Computed values

## β-AgLi in Pm-3m, No. 221
LDA results
N(E) within ~0.2 eV of EF: 0.297 states/eV per atom
Fermi-surface average of vF: 9.996 10⁵ m/s

## wurtzite-derived zinc silicon nitride, (100)-oriented surface, 5.2 Å thin film
PBEsol results
mean nearest-neighbour (NN) spacing: 1.719 Å
distance between the top and bottom atomic planes of the slab: 3.653 Å
shortest interatomic distance: 1.654 Å

## Mg8O7N in Fmmm, No. 69, two dopants in close proximity
PBE results
remark: doubtful: it includes the strain energy of another functional's geometry
E(pair) − E(isolated defects): -0.557 eV

## KCsHCl in P4mm, No. 99, neutral hydrogen vacancy (V_{H}), 32 atoms/cell
HSE06@PBE results
computed widest gap in the density of states around EF: 2.509 eV
computed energy gap between occupied and unoccupied states: 0.881 eV
cell spin magnetic moment: 1 μB
largest local magnetic moment (spin contribution): 0.012 μB

## manganese disulphide in Pa-3, No. 205, (001)-oriented surface, 5.4 Å thin film
SevenNet-l3i5 (machine-learned potential) results
specific surface energy: 0.57 J m-2

## indium monobismuthide in P4/nmm, No. 129, (001)-oriented surface, 14.6 Å thin film
PBEsol results
specific surface energy: 0.29 J m-2

## MoW2Si6 in C2/m, No. 12, (100)-oriented surface, 17.8 Å thin film
PBE results
specific surface energy: 2.39 J m-2

## hexagonal lanthanum trichloride, neutral interstitial hydrogen atom (H_{i}), 24 atoms/cell
PBE results
displacement d_max of the most displaced host atom: 0.272 Å

## NiCo10Fe3 in P3m1, No. 156
MEAM (force field) results
bulk elastic modulus: 203 GPa

## Ta2TiGe2Si4 in C2, No. 5, neutral tantalum vacancy (V_{Ta}), 27 atoms/cell
SCAN results
N(E) within ~0.4 eV of EF: 0.322 states/eV per atom

## WHfO4 in P4/mmm, No. 123
PBE results
lattice constant a: 3.576 Å
lattice parameter c: 4.926 Å

## ordered PdGe0.5Si0.5 in Pmc2_1, No. 26
PET-MAD-S 1.6 (machine-learned potential) results
V/N: 15.5 A^3/atom

## rock-salt TiN in Fm-3m, S substituting for N, 1 in 16
PBEsol results
energy of substitution: 3.02 eV

## ordered Ge0.125Si0.875 in R3m, No. 160, neutral germanium vacancy (V_{Ge}), germanium-rich, 32 atoms/cell
LDA results
defect formation energy: 3.18 eV

## ordered W0.5Mo0.5Te2 in P-6m2, No. 187, neutral tellurium on the molybdenum site (Te_{Mo}), 24-atom supercell, elemental reference states
LDA results
remark: doubtful: it includes the strain energy of another functional's geometry
defect formation energy: 2.96 eV

## AgKSb2S4 in C2, No. 5
r2SCAN results
highest phonon frequency at q = 0 for the cell used in the calculation: 335.7 1/cm

## AlPtMo6 in Pm-3, No. 200, aluminum-site silicon (Si_{Al}), sublattice concentration 1/4
optB86b-vdW results
remark: doubtful: it includes the strain energy of another functional's geometry
energy of substitution: -0.33 eV

## VGe2As in R3m, No. 160, sheet, 2-layer slab
rev-vdW-DF2 results
cleavage energy: 0.69 J m-2

## ZrHfGe4Si2O16 in C2/m, No. 12
PBE results
remark: doubtful: it includes the strain energy of another functional's geometry
enthalpy of mixing ΔH_mix from the P2/m end members HfGe2SiO8 and ZrGe2SiO8: 0.143 meV atom⁻¹

## B20 CoGe in P213, In substituting for Ge, 1 in 16
PET-OMat-S (machine-learned potential) results
energy of substitution: 0.96 eV

## Be2CaAs2 in P-3m1, No. 164
PET-OMat-S+D3(BJ) (machine-learned potential) results
V/N: 17.1 A^3/atom

## PtHfS4 in C2/m, No. 12, sheet, layer number N = 1
HSE06@PBE results
VBM depth below vacuum: 6.55 eV

## BN in Fmm2, sheet, 4 layers
rev-vdW-DF2 results
VBM depth below vacuum: 5.86 eV

## ilmenite-type zinc tin trioxide in R-3, No. 148
SevenNet-l3i5 (machine-learned potential) results
V/N: 11.9 A^3/atom